We ran HSE06 on a Hf vacancy paired with Si incorporated on the Hf sublattice (V_Hf–Si_Hf) in monoclinic hafnium oxide [#14] (remark: the host may rearrange around Si_Hf–v_Hf(0); Si_Hf–v_Hf can rearrange into a lower defect; v_Hf(+1) can rearrange into a lower defect; the host may rearrange around v_Hf(+1); a lower state of v_Hf(+1) may be missing) and found that its binding energy (positive if they attract) (Fermi level at the host's own trapped hole's level) is -0.21 eV.
We ran r2SCAN on an Al vacancy paired with Zn incorporated on the Al sublattice (V_Al–Zn_Al) in alpha-alumina [#167] (remark: Zn_Al–v_Al can rearrange into a lower defect; v_Al can rearrange into a lower defect) and found that its binding energy (positive if they attract) (Zn_Al(-1) + v_Al(0) → Zn_Al–v_Al(-1)) is 0.36 eV, its binding energy (positive if they attract) (Zn_Al(-1) + v_Al(-1) → Zn_Al–v_Al(-2)) is -0.01 eV and its binding energy (positive if they attract) (Zn_Al(-1) + v_Al(-2) → Zn_Al–v_Al(-3)) is -0.33 eV.
We ran PBE0 on an interstitial F atom paired with Ga incorporated on the Zr sublattice (F_i–Ga_Zr) in monoclinic zirconia (remark: the host may rearrange around F_i(0); F_i can rearrange into a lower defect) and found that its binding energy (positive if they attract) (Ga_Zr(0) + F_i(0) → Ga_Zr–F_i(0)) is 2.22 eV.
When Mg on Si's site next to P on Si's site in α-quartz SiO2 [P3221] is calculated with r2SCAN (remark: the host may rearrange around Mg_Si–P_Si(+2); the host may rearrange around Mg_Si(+1); a lower state of Mg_Si(+1) may be missing), the binding energy (positive if they attract) (Mg_Si(+1) + P_Si(+1) → Mg_Si–P_Si(+2)) is 0.35 eV.